Calculated properties

compound & symmetry & case & theory & remark & result \\
\hline
amorphous InGaZnO4 & - & Zn atom (neighbours O at 1.91, 2.01, 2.07 and 2.34 Å; nearest metal Ga at 2.98 Å; 2.04 Å from the defect) at an O vacancy (charge +2; the missing O was bonded to 1 In, 1 Ga and 1 Zn; nearest metals Zn at 2.0 Å, Ga at 2.3 Å, In at 2.5 Å, Ga at 3.1 Å and Ga at 3.3 Å) & LAK ΔSCF on r²SCAN geometries & not checked against measurements; a learned potential made the glass; without the cell's charged background, about 0.2 eV higher per unit of positive charge & core-level Zn 2p binding-energy shift (relative to its element's mean in the defect-free film) 0.79 eV \\
a-In-Zn-O (cation ratio In:Zn = 1:3) & - & nearest metal to an H on metal at an O vacancy holding two H (charge 0) & r²SCAN ΔSCF & not checked against measurements; a learned potential made the glass; some sites include a lasting rearrangement of the glass & core-level Zn 2p binding-energy shift (relative to its element's mean in the defect-free film, mean over 7 sites where that is Zn) 0.19 eV; core-level Zn 2p binding-energy shift (relative to its element's mean in the defect-free film, lowest of 7 sites where that is Zn) -0.01 eV; core-level Zn 2p binding-energy shift (relative to its element's mean in the defect-free film, highest of 7 sites where that is Zn) 0.35 eV; scatter (1σ) of the core-level Zn 2p binding-energy shift (over 7 sites where that is Zn) 0.12 eV \\
wurtzite ZnO & P63mc & Ag on Zn's site next to a vacancy of O, charge +1, atom: Zn with 3 O at 1.89 to 1.91 Å, 2.3 Å from the defect & r²SCAN ΔSCF & such values missed their lab check, which had only other elements & core-level Zn 2p binding-energy shift (relative to the perfect crystal) 1.20 eV; initial-state part of the Zn 2p shift (relative to the perfect crystal) 1.63 eV; final-state (screening) part of the Zn 2p shift (relative to the perfect crystal) -0.43 eV \\
amorphous Al2O3 on amorphous In3GaZn2O8 & - & Zn atom (bonded to 2 O at 1.92 to 2.04 Å and 1 In at 2.60 Å; 1.5 Å from the defect's centre; 2.5 Å into the amorphous In3GaZn2O8 from the interface) at an O vacancy (charge 0; 2.8 Å into the amorphous In3GaZn2O8 from the interface) in a stack & PBEsol ΔSCF on HSE06 geometries & atoms' shifts narrowly missed their lab check; one small model of the interface; includes a wider rearrangement of the stack & core-level Zn 2p binding-energy shift (relative to the same atom without the defect) 0.10 eV; initial-state part of the Zn 2p shift (relative to the same atom without the defect) 0.79 eV; final-state (screening) part of the Zn 2p shift (relative to the same atom without the defect) -0.69 eV \\
amorphous mixed oxide of indium, gallium and zinc in the atomic proportions 1:3:2 & - & Zn atom (neighbours O at 2.00, 2.05, 2.06, 2.10 and 2.12 Å; nearest metal Ga at 2.96 Å), defect-free, quenched sample 4 & LAK ΔSCF on r²SCAN geometries & not checked against measurements; a learned potential made the glass & core-level Zn 2p binding-energy shift (relative to its element's mean in the defect-free film) -0.22 eV \\
amorphous mixed oxide of indium, gallium and zinc in the atomic proportions 1:3:6 & - & Zn atom (neighbours O at 1.85, 1.88 and 1.93 Å; nearest metal Zn at 2.81 Å; 2.71 Å from the defect) at interstitial H (charge +1; as a hydroxyl; nearest metals Ga at 2.4 Å, Zn at 2.6 Å, Zn at 2.7 Å, Zn at 2.8 Å and Ga at 3.2 Å) & r²SCAN ΔSCF & not checked against measurements; a learned potential made the glass; without the cell's charged background, about 0.2 eV higher per unit of positive charge & core-level Zn 2p binding-energy shift (relative to its element's mean in the defect-free film) 0.44 eV \\